DFT results

## amorphous InGaZnO4, O atom (bonded to 2 In and 1 Ga at 1.86 to 2.31 Å), defect-free, quenched sample 3
HSE06 on r2SCAN geometries results
remark: such values missed their lab check; a learned potential made the glass
C_Q (e²qQ/h) of ¹⁷O: 3.86 MHz

## gas-phase reaction SiI3OCH3 → SiHI3 + HCHO
CCSD(T)//PBE0-D3(BJ) results
remark: the same calculation in ωB97M-V missed its lab check on main-group barriers
one-step enthalpy of activation, 298 K: 327.8 kJ/mol

## non-crystalline SiO2 with 4.1 surface OH groups per square nanometer, reaction O-H* + Ru(EtCp)2 → O-Ru(EtCp)* + EtCpH (Ru(EtCp)2 = bis(ethylcyclopentadienyl)ruthenium) at a full inhibitor layer of acetic acid (bound by AcOH + OH* → C2H3O2* + H2O; 3.4 per nm²), slab cell with a surface area of 1.45 nm²
r2SCAN+rVV10 results
remark: not checked against measurements; one patch of a glass that a learned potential made; the slab has a lower form
TS energy relative to separated reactants: 2.03 eV
barrier height measured from the adsorbed state: 2.84 eV
ΔE_r for forming the adsorbed products from the non-interacting reactants: 1.43 eV
E(separated products) − E(separated reactants): 1.93 eV

## the aqueous cleavage of the Si-N bond of Si(OH)3-NH2 (a cluster model of silicon nitride) by acid hydrolysis with H3O⁺, 3 further explicit waters, etchant at 1 mol/L, associative path
DLPNO-CCSD(T)/CBS//B3LYP-D4 plus ωB97M-V/SMD solvation results
remark: this method missed its lab check
Gibbs free energy of the reactant complex relative to the separated reactants at 25 °C: -9.5 kJ/mol
ΔG_TS1 relative to the sum of the isolated reactants (Si–O bond making, T = 25 °C): -0.8 kJ/mol
G(first intermediate, adduct) − G(separated reactants) at 25 °C: -13.9 kJ/mol
ΔG(IM2) relative to isolated reactants (adduct, T = 25 °C): 3.4 kJ/mol
free energy of the third transition state (Si-N bond breaking) with respect to the isolated reactants at 25 °C: 18.8 kJ/mol
product-complex free energy at 25 °C, referenced to the free reactants: -72.9 kJ/mol

## the gas-phase dissociative electron attachment e⁻ + Hf(SH)3 → Hf(SH)2⁻ + SH
ωB97M-V//ωB97X-D3(BJ) results
remark: not checked against measurements
0 K thermochemical limit for the reaction: 2.66 eV

## osmium (P6_3/mmc, No. 194), freestanding 1.78-nm-thick (11-20)-oriented thin film, number of atomic layers N = 13
r²SCAN results
remark: the relaxation wasn't fully converged; magnetic here, unlike the bulk, perhaps spuriously; functionals differ widely on its moments
largest local magnetic moment on any atom: 0.54 Bohr magnetons
minimum local magnetic moment (negative if antiparallel to the largest): -0.01 Bohr magnetons
sum of local magnetic moments per 26-atom cell: 2.46 Bohr magnetons

## isolated Ru(ads) on biaxially strained Ta(110) (ε = −1.5%, compressive)
r2SCAN+rVV10 results
shortest adatom–Ta bond length at the saddle point of the hop with the lowest activation energy: 2.37 Å
saddle-point height over the outermost atom of the clean surface, lowest-energy hopping path: 1.78 Å
Bader charge in the transition state (TS) of the easiest hop: -0.90 e
abs(μ_spin) on the adatom (Hirshfeld, easiest-hop saddle): 0.00 Bohr magnetons

## beta-silicon nitride (P6_3/m, No. 176), Zr substituting for Si (Zr_Si), total spin moment of 0 μB in the 0 charge state and 1 μB in the -1 charge state
r²SCAN results
remark: this method missed its lab check
(0/1-) acceptor level above the valence band: 3.84 eV
(0/1-) acceptor level below the conduction band: 1.14 eV

## pair of neutral As and Zr atoms in vacuum, energies in the center-of-mass system, collision at zero impact parameter, lowest state found
scalar-relativistic MP2 results
remark: not checked against measurements
distance of closest approach r_0 at E = 1000 eV: 0.619 Å
distance of closest approach r_0 at E = 3000 eV: 0.440 Å

## a-InGaZnO (In:Ga:Zn = 2:1:1), O atom (bonded to 3 Ga; 2.75 Å from the defect) at an O vacancy (charge +2; the missing O was bonded to 1 In, 2 Ga and 1 Zn; nearest metals Ga at 2.1 Å, Ga at 2.2 Å, In at 2.7 Å, Ga at 3.0 Å and Zn at 3.1 Å)
LAK on r2SCAN geometries results
remark: such values missed their lab check; a learned potential made the glass; includes a lasting rearrangement of the glass
C_Q (e²qQ/h) of ¹⁷O: 4.98 MHz

## Gd/Ta co-substituted Hf0.5Zr0.5O2 (monoclinic, P21/c) with cation fractions of 6.25% and 6.25%, respectively, fully relaxed Hf14Zr14Gd2Ta2O64 supercell, one special quasi-random structure
HSE06 results
average clamped static dielectric constant: 18.9
lowest principal static dielectric constant at constant strain: 15.7
middle eigenvalue of the static dielectric tensor at fixed strain: 19.5
maximum principal value of the clamped static dielectric tensor (constant strain): 21.3

## B-substituted wurtzite GaN (8.33% cation-site substitution), (0001) film, -1% biaxial strain, one Ga44B4N48 SQS
r2SCAN+rVV10 results
cell volume normalised by the number of cation sites: 21.21 Å3
axial ratio: 1.654
average internal parameter u: 0.3747
(σ_xx + σ_yy)/2 with z along the plane normal, tensile positive: -5.0 GPa